According to PBEsol, SnSiO₄ (Cmmm, #65) has a volume per atom of 10 A^3/atom.
According to rev-vdW-DF2, MoSeTe (P-6m2) has a volume per atom of 23 A^3/atom.